Relaxed structures from a DFT study of a neutral S atom on As's site in clean GaAs(110)

They can include metastable forms and reference structures, such as a clean host or a free molecule. Learned potentials proposed many of the starting structures, and made any amorphous part.

A slab (As53Ga54H12S, net moment 1 μB), relaxed in r2SCAN+rVV10 with the first 24 atoms held:
120
Lattice="11.9806 0 0 0 11.2954 0 0 0 30" pbc="T T F"
H 0 0.529 6.033
H 3.994 0.529 6.033
H 7.987 0.529 6.033
H 1.997 3.73 6
H 5.99 3.73 6
H 9.984 3.73 6
H 0 6.176 6.033
H 3.994 6.176 6.033
H 7.987 6.176 6.033
H 1.997 9.378 6
H 5.99 9.378 6
H 9.984 9.378 6
As 0 1.412 7.282
As 3.994 1.412 7.282
As 7.987 1.412 7.282
Ga 1.997 2.824 7.282
Ga 5.99 2.824 7.282
Ga 9.984 2.824 7.282
As 0 7.06 7.282
As 3.994 7.06 7.282
As 7.987 7.06 7.282
Ga 1.997 8.472 7.282
Ga 5.99 8.472 7.282
Ga 9.984 8.472 7.282
Ga 0 5.566 9.232
Ga 3.994 5.566 9.232
Ga 7.987 5.566 9.232
Ga 0 11.214 9.232
Ga 3.994 11.213 9.23
Ga 7.987 11.213 9.232
As 1.997 4.155 9.3
As 5.99 4.155 9.299
As 9.984 4.154 9.301
As 1.996 9.802 9.3
As 5.991 9.802 9.301
As 9.984 9.802 9.3
As 0 1.325 11.244
As 3.994 1.325 11.241
As 7.987 1.325 11.245
As -0.001 6.972 11.244
As 3.994 6.973 11.244
As 7.988 6.972 11.244
Ga 1.997 2.737 11.279
Ga 5.991 2.737 11.278
Ga 9.983 2.737 11.282
Ga 1.996 8.384 11.28
Ga 5.991 8.384 11.282
Ga 9.984 8.385 11.28
Ga -0.001 5.562 13.249
Ga 3.995 5.563 13.249
Ga 7.987 5.563 13.25
Ga 3.994 11.21 13.244
As 1.997 4.152 13.265
As 5.991 4.151 13.263
As 9.983 4.15 13.27
As 1.996 9.8 13.265
As 5.991 9.799 13.269
As 9.984 9.8 13.266
Ga -0.001 11.213 13.25
Ga 7.987 11.212 13.252
As 3.995 1.324 15.245
As -0.001 1.325 15.257
As 7.987 1.323 15.259
Ga 1.997 2.735 15.253
Ga 5.992 2.738 15.254
Ga 9.982 2.737 15.262
As 3.993 6.973 15.253
As 7.989 6.972 15.254
As 11.979 6.972 15.253
Ga 1.995 8.382 15.253
Ga 5.992 8.383 15.258
Ga 9.983 8.385 15.255
As 1.998 4.161 17.236
As 5.992 4.153 17.241
As 1.994 9.797 17.244
As 5.993 9.8 17.25
As 9.984 9.797 17.247
Ga 3.993 11.207 17.245
As 9.98 4.157 17.251
Ga 4.002 5.569 17.262
Ga 7.981 5.572 17.266
Ga 11.977 5.567 17.261
Ga 7.99 11.214 17.27
Ga 11.979 11.211 17.263
As 3.998 1.334 19.234
Ga 1.99 2.737 19.211
Ga 9.981 2.741 19.239
Ga 6.002 2.751 19.241
Ga 1.995 8.371 19.225
Ga 5.992 8.394 19.244
Ga 9.983 8.379 19.233
As 7.987 1.32 19.277
As 11.977 1.312 19.276
As 11.978 6.949 19.28
As 3.998 6.963 19.276
As 7.985 6.96 19.284
As 2.021 4.186 21.211
As 1.99 9.803 21.233
As 9.96 9.819 21.23
Ga 3.988 11.21 21.227
As 5.995 4.119 21.256
As 9.976 4.148 21.259
Ga 4.051 5.586 21.332
Ga 7.962 5.569 21.337
Ga 11.972 5.573 21.344
As 6.004 9.838 21.259
Ga 11.969 11.213 21.321
Ga 7.984 0.003 21.364
Ga 1.922 2.328 22.72
Ga 9.961 2.311 22.845
Ga 2.004 7.966 22.804
Ga 5.992 7.986 22.816
Ga 9.981 7.984 22.797
S 3.938 1.284 23.113
Ga 6.037 2.681 23.279
As 0.01 1.114 23.494
As 7.982 1.123 23.533
As 4 6.791 23.488
As 7.988 6.798 23.483
As 11.979 6.799 23.485

A slab (As53Ga54H12S, net moment 1 μB), relaxed in r2SCAN+rVV10 with the first 24 atoms held:
120
Lattice="11.9806 0 0 0 11.2954 0 0 0 30" pbc="T T F"
H 0 0.529 6.033
H 3.994 0.529 6.033
H 7.987 0.529 6.033
H 1.997 3.73 6
H 5.99 3.73 6
H 9.984 3.73 6
H 0 6.176 6.033
H 3.994 6.176 6.033
H 7.987 6.176 6.033
H 1.997 9.378 6
H 5.99 9.378 6
H 9.984 9.378 6
As 0 1.412 7.282
As 3.994 1.412 7.282
As 7.987 1.412 7.282
Ga 1.997 2.824 7.282
Ga 5.99 2.824 7.282
Ga 9.984 2.824 7.282
As 0 7.06 7.282
As 3.994 7.06 7.282
As 7.987 7.06 7.282
Ga 1.997 8.472 7.282
Ga 5.99 8.472 7.282
Ga 9.984 8.472 7.282
Ga 0 5.566 9.232
Ga 3.993 5.565 9.23
Ga 7.987 5.565 9.23
Ga 0 11.213 9.232
Ga 3.993 11.214 9.232
Ga 7.987 11.214 9.232
As 1.997 4.154 9.3
As 5.99 4.154 9.3
As 9.984 4.154 9.3
As 1.997 9.802 9.301
As 5.99 9.802 9.3
As 9.984 9.802 9.301
As 0 1.325 11.244
As 3.993 1.325 11.245
As 7.988 1.325 11.245
As 0 6.973 11.244
As 3.993 6.972 11.241
As 7.987 6.972 11.241
Ga 1.996 2.737 11.28
Ga 5.99 2.736 11.279
Ga 9.985 2.737 11.28
Ga 1.997 8.384 11.282
Ga 5.99 8.384 11.28
Ga 9.984 8.384 11.282
Ga 3.993 5.562 13.244
Ga 7.988 5.562 13.244
As 1.994 4.151 13.267
As 5.99 4.151 13.264
As 9.986 4.151 13.267
Ga 0 5.568 13.252
As 1.996 9.8 13.268
As 5.99 9.8 13.266
As 9.984 9.8 13.268
Ga 0 11.211 13.25
Ga 3.993 11.211 13.25
Ga 7.988 11.211 13.25
Ga 5.99 2.73 15.25
As 3.993 6.975 15.243
As 7.988 6.975 15.243
As 0 1.314 15.261
As 3.992 1.322 15.256
As 7.989 1.322 15.256
Ga 1.993 2.732 15.255
Ga 9.987 2.732 15.255
As 0 6.979 15.257
Ga 1.999 8.391 15.263
Ga 5.99 8.386 15.257
Ga 9.982 8.39 15.263
As 1.993 4.149 17.242
As 9.987 4.149 17.242
As 5.99 4.161 17.23
Ga 3.988 5.563 17.24
Ga 7.992 5.563 17.24
As 5.99 9.808 17.245
Ga 0 5.567 17.259
As 2.007 9.8 17.26
As 9.973 9.8 17.26
Ga 0 11.203 17.275
Ga 4 11.228 17.277
Ga 7.981 11.228 17.277
Ga 1.985 2.728 19.225
Ga 5.99 2.732 19.199
Ga 9.996 2.728 19.225
As 4.009 6.958 19.246
As 7.971 6.958 19.246
Ga 5.99 8.409 19.239
As 0 1.291 19.288
As 3.994 1.325 19.299
As 7.986 1.326 19.299
As 0 6.957 19.27
Ga 1.998 8.381 19.251
Ga 9.983 8.381 19.251
S 5.99 4.158 21.122
As 2.006 4.138 21.232
As 9.975 4.138 21.232
As 2.022 9.818 21.248
As 5.99 9.839 21.248
As 9.959 9.818 21.248
Ga 0 5.578 21.323
Ga 4.011 5.564 21.272
Ga 7.97 5.564 21.272
Ga 0 11.207 21.361
Ga 4.01 11.288 21.394
Ga 7.97 11.288 21.394
Ga 2.007 2.313 22.837
Ga 9.974 2.313 22.837
Ga 2.003 7.942 22.771
Ga 9.978 7.943 22.771
Ga 5.99 7.966 22.769
Ga 5.99 2.74 23.246
As 4.021 6.728 23.43
As 7.96 6.728 23.43
As 0 1.146 23.492
As 4.027 1.222 23.49
As 7.953 1.222 23.491
As 0 6.782 23.478

A slab (As53Ga54H12S, net moment 1 μB), relaxed in r2SCAN+rVV10 with the first 24 atoms held:
120
Lattice="11.9806 0 0 0 11.2954 0 0 0 30" pbc="T T F"
H 0 0.529 6.033
H 3.994 0.529 6.033
H 7.987 0.529 6.033
H 1.997 3.73 6
H 5.99 3.73 6
H 9.984 3.73 6
H 0 6.176 6.033
H 3.994 6.176 6.033
H 7.987 6.176 6.033
H 1.997 9.378 6
H 5.99 9.378 6
H 9.984 9.378 6
As 0 1.412 7.282
As 3.994 1.412 7.282
As 7.987 1.412 7.282
Ga 1.997 2.824 7.282
Ga 5.99 2.824 7.282
Ga 9.984 2.824 7.282
As 0 7.06 7.282
As 3.994 7.06 7.282
As 7.987 7.06 7.282
Ga 1.997 8.472 7.282
Ga 5.99 8.472 7.282
Ga 9.984 8.472 7.282
Ga 0.001 5.566 9.232
Ga 3.994 5.565 9.231
Ga 7.987 5.566 9.232
Ga -0.001 11.214 9.232
Ga 3.994 11.214 9.235
Ga 7.988 11.214 9.232
As 1.997 4.153 9.299
As 5.99 4.153 9.299
As 9.984 4.155 9.299
As 1.997 9.803 9.3
As 5.99 9.803 9.3
As 9.984 9.802 9.3
As 7.99 1.325 11.244
As 11.978 1.325 11.244
As 0.001 6.973 11.243
As 3.994 6.972 11.242
As 7.986 6.973 11.243
As 3.994 1.325 11.253
Ga 1.995 2.735 11.279
Ga 5.992 2.735 11.279
Ga 9.984 2.742 11.281
Ga 1.997 8.384 11.278
Ga 5.99 8.384 11.278
Ga 9.984 8.383 11.279
Ga 3.994 5.565 13.249
Ga 7.991 11.207 13.247
Ga 11.976 11.207 13.247
As 1.996 4.154 13.26
As 5.991 4.154 13.261
As 9.984 4.16 13.265
Ga 0.003 5.571 13.253
Ga 7.984 5.571 13.253
As 1.995 9.798 13.264
As 5.992 9.798 13.264
As 9.984 9.788 13.269
Ga 3.994 11.203 13.257
As 7.992 1.32 15.249
As 11.976 1.32 15.249
Ga 1.986 2.734 15.242
Ga 6.001 2.734 15.242
Ga 9.984 2.738 15.248
As 3.993 1.338 15.261
As 0.012 6.971 15.264
As 3.994 6.973 15.254
As 7.975 6.971 15.265
Ga 2.006 8.395 15.259
Ga 5.981 8.395 15.259
Ga 9.984 8.374 15.262
As 2.013 4.137 17.232
As 5.974 4.137 17.232
As 9.984 4.146 17.234
As 9.984 9.79 17.245
Ga 3.993 11.209 17.247
Ga 0.001 5.554 17.27
Ga 3.993 5.571 17.263
Ga 7.986 5.554 17.27
As 1.994 9.812 17.26
As 5.993 9.812 17.26
Ga 7.998 11.212 17.258
Ga 11.969 11.212 17.258
S 3.993 1.315 19.246
Ga 1.971 2.735 19.226
Ga 6.016 2.735 19.226
Ga 9.984 2.736 19.227
Ga 1.994 8.356 19.227
Ga 5.993 8.356 19.227
Ga 9.984 8.37 19.239
As 0.003 1.285 19.28
As 7.984 1.285 19.28
As 3.994 6.947 19.275
As 7.989 6.944 19.272
As 11.978 6.944 19.272
As 2.016 4.133 21.222
As 5.972 4.133 21.222
As 9.984 4.139 21.226
As 1.983 9.805 21.2
As 6.004 9.805 21.2
As 9.984 9.791 21.233
Ga 0.002 5.57 21.33
Ga 3.994 5.591 21.347
Ga 7.986 5.571 21.331
Ga 3.994 11.185 21.375
Ga 7.999 11.238 21.367
Ga 11.969 11.238 21.367
Ga 1.976 2.268 22.749
Ga 6.011 2.268 22.749
Ga 2.005 7.931 22.74
Ga 5.981 7.931 22.74
Ga 9.984 7.898 22.737
Ga 9.984 2.277 22.765
As 3.993 1.145 23.451
As 7.991 1.136 23.513
As 11.976 1.136 23.512
As 0.014 6.776 23.472
As 3.993 6.791 23.49
As 7.972 6.777 23.473

A slab (As53Ga54H12S, net moment 1 μB), relaxed in r2SCAN+rVV10 with the first 24 atoms held:
120
Lattice="11.9806 0 0 0 11.2954 0 0 0 30" pbc="T T F"
H 0 0.529 6.033
H 3.994 0.529 6.033
H 7.987 0.529 6.033
H 1.997 3.73 6
H 5.99 3.73 6
H 9.984 3.73 6
H 0 6.176 6.033
H 3.994 6.176 6.033
H 7.987 6.176 6.033
H 1.997 9.378 6
H 5.99 9.378 6
H 9.984 9.378 6
As 0 1.412 7.282
As 3.994 1.412 7.282
As 7.987 1.412 7.282
Ga 1.997 2.824 7.282
Ga 5.99 2.824 7.282
Ga 9.984 2.824 7.282
As 0 7.06 7.282
As 3.994 7.06 7.282
As 7.987 7.06 7.282
Ga 1.997 8.472 7.282
Ga 5.99 8.472 7.282
Ga 9.984 8.472 7.282
Ga 0.001 5.565 9.231
Ga 3.993 5.565 9.231
Ga 7.987 5.565 9.231
Ga -0.001 11.215 9.232
Ga 3.993 11.214 9.235
Ga 7.988 11.214 9.232
As 1.997 4.153 9.3
As 5.99 4.154 9.298
As 9.984 4.155 9.3
As 1.996 9.803 9.3
As 5.991 9.803 9.301
As 9.984 9.802 9.3
As 7.989 1.324 11.245
As 11.978 1.326 11.245
As 0.001 6.972 11.243
As 3.993 6.972 11.242
As 7.987 6.973 11.242
As 3.994 1.324 11.253
Ga 1.996 2.735 11.281
Ga 5.992 2.735 11.276
Ga 9.983 2.742 11.284
Ga 1.997 8.384 11.278
Ga 5.99 8.384 11.279
Ga 9.985 8.383 11.279
Ga 3.994 5.565 13.248
Ga 7.991 11.207 13.249
Ga 11.976 11.209 13.248
As 1.997 4.153 13.265
As 5.991 4.153 13.256
As 9.983 4.159 13.27
Ga 0.003 5.57 13.254
Ga 7.984 5.571 13.253
As 1.994 9.799 13.264
As 5.992 9.798 13.267
As 9.985 9.789 13.269
Ga 3.994 11.203 13.258
Ga 1.988 2.732 15.247
Ga 6.001 2.737 15.24
As 3.995 1.336 15.262
As 7.99 1.318 15.252
As 11.976 1.32 15.251
Ga 9.981 2.736 15.255
As 0.011 6.97 15.265
As 3.992 6.974 15.253
As 7.977 6.973 15.264
Ga 2.005 8.396 15.26
Ga 5.981 8.396 15.264
Ga 9.984 8.375 15.263
As 2.017 4.137 17.238
As 5.976 4.135 17.229
As 9.98 4.144 17.244
As 9.984 9.79 17.249
Ga 0.001 5.546 17.267
Ga 4.002 5.572 17.263
Ga 7.979 5.556 17.27
As 1.994 9.811 17.263
As 5.992 9.816 17.266
Ga 3.992 11.215 17.257
Ga 7.998 11.219 17.271
Ga 11.97 11.215 17.264
S 3.993 1.329 19.244
Ga 1.975 2.743 19.236
Ga 9.98 2.744 19.244
Ga 1.993 8.356 19.226
Ga 5.992 8.378 19.239
Ga 9.985 8.367 19.236
As 0.003 1.29 19.285
As 7.977 1.299 19.287
Ga 6.016 2.766 19.253
As 7.984 6.948 19.272
As 11.979 6.935 19.266
As 3.998 6.95 19.275
As 2.027 4.131 21.249
As 2.001 9.819 21.191
As 6.002 9.849 21.21
As 9.965 9.807 21.221
As 5.97 4.082 21.283
As 9.972 4.142 21.255
Ga 0.005 5.543 21.319
Ga 7.944 5.539 21.314
Ga 4.032 5.56 21.331
Ga 3.998 11.236 21.407
Ga 11.969 11.21 21.359
Ga 7.989 11.289 21.398
Ga 1.999 2.28 22.827
Ga 9.962 2.294 22.84
Ga 9.981 7.949 22.764
Ga 2.009 7.977 22.765
Ga 5.982 7.994 22.777
Ga 6.011 2.618 23.281
As 0.015 6.787 23.45
As 7.969 6.788 23.448
As 7.984 1.144 23.535
As 11.975 1.128 23.495
As 4.009 1.162 23.473
As 3.997 6.8 23.466

A slab (As53Ga54H12S, net moment 1 μB), relaxed in r2SCAN+rVV10 with the first 24 atoms held:
120
Lattice="11.9806 0 0 0 11.2954 0 0 0 30" pbc="T T F"
H 0 0.529 6.033
H 3.994 0.529 6.033
H 7.987 0.529 6.033
H 1.997 3.73 6
H 5.99 3.73 6
H 9.984 3.73 6
H 0 6.176 6.033
H 3.994 6.176 6.033
H 7.987 6.176 6.033
H 1.997 9.378 6
H 5.99 9.378 6
H 9.984 9.378 6
As 0 1.412 7.282
As 3.994 1.412 7.282
As 7.987 1.412 7.282
Ga 1.997 2.824 7.282
Ga 5.99 2.824 7.282
Ga 9.984 2.824 7.282
As 0 7.06 7.282
As 3.994 7.06 7.282
As 7.987 7.06 7.282
Ga 1.997 8.472 7.282
Ga 5.99 8.472 7.282
Ga 9.984 8.472 7.282
Ga 0 5.57 9.234
Ga 3.993 5.564 9.23
Ga 7.988 5.564 9.23
Ga 0 11.212 9.23
Ga 3.994 11.213 9.232
Ga 7.987 11.213 9.232
As 1.995 4.155 9.299
As 5.99 4.153 9.305
As 9.985 4.155 9.299
As 1.997 9.802 9.3
As 5.99 9.802 9.299
As 9.983 9.802 9.3
As 0 1.316 11.245
As 3.992 1.324 11.245
As 7.988 1.324 11.245
As 0 6.98 11.245
As 3.993 6.974 11.24
As 7.987 6.974 11.24
Ga 1.993 2.733 11.276
Ga 5.99 2.73 11.286
Ga 9.987 2.733 11.276
Ga 1.999 8.391 11.284
Ga 5.99 8.386 11.28
Ga 9.981 8.391 11.284
Ga 0 5.565 13.246
Ga 3.984 5.56 13.238
Ga 7.997 5.56 13.238
As 1.992 4.146 13.259
As 9.988 4.146 13.259
As 5.99 4.162 13.273
As 2.007 9.799 13.276
As 5.99 9.8 13.266
As 9.974 9.799 13.276
Ga 0 11.202 13.254
Ga 4.002 11.222 13.258
Ga 7.979 11.222 13.258
Ga 1.988 2.733 15.248
Ga 5.99 2.731 15.242
Ga 9.993 2.733 15.248
As 4.008 6.96 15.241
As 7.973 6.96 15.241
As 0 1.311 15.255
As 3.992 1.332 15.279
As 7.989 1.332 15.279
As 0 6.964 15.25
Ga 1.997 8.375 15.264
Ga 5.99 8.391 15.258
Ga 9.984 8.375 15.264
As 2.002 4.131 17.238
As 9.979 4.131 17.238
S 5.99 4.164 17.205
As 1.997 9.785 17.245
As 5.99 9.791 17.247
As 9.984 9.785 17.245
Ga 0 5.569 17.265
Ga 3.97 5.578 17.254
Ga 8.01 5.578 17.254
Ga 0 11.2 17.27
Ga 3.991 11.197 17.278
Ga 7.989 11.197 17.278
Ga 1.987 2.717 19.238
Ga 5.99 2.696 19.248
Ga 9.994 2.717 19.238
Ga 1.999 8.345 19.223
Ga 9.981 8.345 19.223
Ga 5.99 8.375 19.241
As 0 1.288 19.275
As 3.987 1.307 19.269
As 7.994 1.307 19.269
As 0 6.931 19.28
As 4.013 6.924 19.277
As 7.967 6.924 19.277
As 1.993 4.13 21.233
As 5.99 4.141 21.198
As 9.987 4.13 21.233
As 2.013 9.781 21.209
As 5.991 9.806 21.229
As 9.968 9.781 21.209
Ga 0 11.194 21.335
Ga 0 5.558 21.354
Ga 3.99 5.552 21.35
Ga 7.991 5.552 21.35
Ga 3.998 11.246 21.361
Ga 7.983 11.246 21.361
Ga 5.99 2.264 22.734
Ga 1.997 7.917 22.748
Ga 9.984 7.917 22.748
Ga 1.994 2.263 22.774
Ga 9.986 2.262 22.774
Ga 5.99 7.927 22.755
As 0 1.101 23.479
As 3.998 1.144 23.503
As 7.982 1.144 23.503
As 0 6.776 23.494
As 3.997 6.771 23.482
As 7.984 6.771 23.482

A slab (As53Ga54H12S, net moment 1 μB), relaxed in r2SCAN+rVV10 with the first 24 atoms held:
120
Lattice="11.9806 0 0 0 11.2954 0 0 0 30" pbc="T T F"
H 0 0.529 6.033
H 3.994 0.529 6.033
H 7.987 0.529 6.033
H 1.997 3.73 6
H 5.99 3.73 6
H 9.984 3.73 6
H 0 6.176 6.033
H 3.994 6.176 6.033
H 7.987 6.176 6.033
H 1.997 9.378 6
H 5.99 9.378 6
H 9.984 9.378 6
As 0 1.412 7.282
As 3.994 1.412 7.282
As 7.987 1.412 7.282
Ga 1.997 2.824 7.282
Ga 5.99 2.824 7.282
Ga 9.984 2.824 7.282
As 0 7.06 7.282
As 3.994 7.06 7.282
As 7.987 7.06 7.282
Ga 1.997 8.472 7.282
Ga 5.99 8.472 7.282
Ga 9.984 8.472 7.282
Ga 0 5.567 9.23
Ga 3.983 5.564 9.226
Ga 7.997 5.564 9.226
Ga 0 11.206 9.231
Ga 4.001 11.219 9.236
Ga 7.98 11.219 9.236
As 1.993 4.151 9.297
As 5.99 4.167 9.307
As 9.988 4.151 9.297
As 2.005 9.798 9.305
As 5.99 9.8 9.3
As 9.975 9.798 9.305
As 0 1.311 11.242
As 0 6.966 11.24
As 4.009 6.958 11.238
As 7.972 6.958 11.239
As 3.989 1.33 11.261
As 7.992 1.33 11.261
Ga 1.986 2.733 11.275
Ga 5.99 2.724 11.265
Ga 9.995 2.733 11.275
Ga 1.997 8.377 11.289
Ga 5.99 8.39 11.285
Ga 9.983 8.376 11.289
S 5.99 4.141 13.243
As 1.999 4.126 13.265
As 9.982 4.126 13.265
Ga 0 5.571 13.258
Ga 3.965 5.573 13.255
Ga 8.015 5.573 13.255
As 1.997 9.786 13.265
As 5.99 9.789 13.267
As 9.984 9.786 13.265
Ga 0 11.201 13.258
Ga 3.992 11.195 13.258
Ga 7.988 11.195 13.258
As 3.987 1.322 15.236
As 7.994 1.322 15.236
As 0 1.306 15.253
Ga 1.986 2.728 15.275
Ga 5.99 2.702 15.282
Ga 9.995 2.728 15.275
As 4.012 6.943 15.26
As 7.969 6.943 15.26
As 0 6.953 15.26
Ga 1.999 8.36 15.253
Ga 5.99 8.38 15.265
Ga 9.982 8.36 15.253
As 5.99 4.151 17.221
As 2.007 9.779 17.227
As 5.99 9.787 17.239
As 9.973 9.779 17.227
As 1.992 4.132 17.251
As 9.989 4.132 17.251
Ga 3.981 5.545 17.287
Ga 7.999 5.545 17.287
Ga 0 5.55 17.286
Ga 0 11.183 17.267
Ga 3.999 11.203 17.271
Ga 7.982 11.203 17.271
Ga 1.993 2.696 19.243
Ga 5.99 2.693 19.214
Ga 9.988 2.696 19.242
Ga 2 8.357 19.232
Ga 5.99 8.353 19.235
Ga 9.981 8.357 19.232
As 0 1.272 19.273
As 3.993 1.282 19.274
As 7.988 1.282 19.275
As 0 6.943 19.28
As 3.994 6.936 19.279
As 7.987 6.936 19.28
As 1.994 4.132 21.222
As 5.99 4.129 21.196
As 9.987 4.132 21.221
As 1.999 9.775 21.222
As 5.99 9.771 21.224
As 9.982 9.775 21.222
Ga 0 5.568 21.355
Ga 3.994 5.558 21.351
Ga 7.987 5.558 21.351
Ga 0 11.2 21.352
Ga 3.996 11.2 21.353
Ga 7.985 11.2 21.353
Ga 5.99 2.262 22.742
Ga 1.996 2.26 22.755
Ga 9.984 2.26 22.755
Ga 1.998 7.905 22.758
Ga 5.99 7.901 22.761
Ga 9.983 7.905 22.758
As 0 1.116 23.489
As 3.996 1.121 23.487
As 7.985 1.121 23.487
As 0 6.77 23.495
As 3.993 6.761 23.491
As 7.987 6.761 23.491
